Crystal; Symmetry; System; Theory; Remark; Conduction band minimum below the vacuum level [eV]; measured
In5GaSb6; C2; (100) surface, 13.7 Å film; TM; -; 4.0; -
Po3Bi2; R-3m; sheet, 1 layer; rev-vdW-DF2; -; 4.6; -
tetragonal WO3; P4/ncc; (101) surface, 6.6 Å film; r²SCAN; -; 6.2; WO3 (P21/c): electron affinity = 6.4 eV
orthorhombic VZnO3 (010); Cmcm; 20.3 Å thick film; r²SCAN; -; 4.5; -
tetragonal ordered Cd0.5Hg0.5S (110); I-42d; 4.1 Å thick film; optB88-vdW; -; 4.1; -
rhombohedral germanium telluride; R-3m; 2D slab, thickness 1 layer; r²SCAN+rVV10; -; 3.8; GeTe (R3m): electron affinity = 4.2 eV (2e+20 carriers per cm³, from Al-Al2O3-GeTe junction, tunnelling)
tetragonal magnesium tin nitride (110); I-42d; 6.8 Å thick film; PBEsol; -; 4.4; -
monoclinic SnCsFBr2 (010); P21/m; 10.9 Å thick film; vdW-DF3-opt1; -; 2.9; -
rhombohedral RhNaSe2 (11-20); R-3m; 7.6 Å thick film; TM; -; 4.1; -
ilmenite-type zinc metatitanate (10-11); -; 4.2 Å thick film; r²SCAN; -; 3.2; -
monoclinic ordered Zr0.6Ti0.4S2; C2/m; 2D slab, thickness 1 layer; HISS; -; 5.4; -
monoclinic PbSbO2I (010); P21/m; 10.6 Å thick film; HSEsol; -; 2.9; -
CaMnCl6; C2; sheet, 1 layer; HSE06; -; 6.1; -
PtSSe; Cm; sheet, 2 layers; rev-vdW-DF2; doubtful; 5.0; -
orthorhombic lithium superoxide (001); Pbca; 11.0 Å thick film; TASK; -; 4.2; -
trigonal SnP2O6F2; P-3; 2D slab, number of layers: 2; HSEsol; -; 3.3; -